First-principles data

Compound & Space group & Case & Theory & Result \\
\hline
spinel CdIn2O4 & Fd-3m & - & DFT-HSE06 & longitudinal speed of sound in a polycrystal 5.591 km/s; transverse speed of sound in a polycrystal 2.732 km/s; elastic Debye temperature 380.3 K \\
Ag$_{2}$F$_{7}$K$_{3}$ & Ccce & neutral missing Ag atom, 24-atom cell, from the pure elements & DFT-r2SCAN & formation energy 2.43 eV \\
InSe (indium monoselenide) & - & (001) slab, about 9 Å thick, with Pb for the outermost In & DFT-r2SCAN & work function 3.23 eV \\
CNTa$_{2}$ & P-6m2 & (11-20) slab, 6.0 Å film & DFT-PBEsol & calculated band gap 0.00 eV \\